Formula  Space group  Theory  Result
SrLaZnRuO6  Pc  r2SCAN  lowest optical vibration at Γ 86 cm⁻¹
defect chalcopyrite CdIn2Te4  I-4  r2SCAN+rVV10  lowest optical vibration at Γ 46 cm⁻¹; top vibration frequency 184.9 cm⁻¹